formula & space group & case & theory & remark & energy relative to the R-3 order with 57% unlike pairs [meV/atom] \\
\hline
CdNiLa2O6 & R3, no. 146 & R3 order with 43% unlike pairs & PBE0 & doubtful: it includes the strain energy of another functional's geometry & 79.97 \\